AgY<sub>2</sub>Ge<sub>2</sub> [P4/mbm, tetragonal], +1% biaxial strain in the (100) plane | PBEsol | volume per atom: 21.6 A^3/atom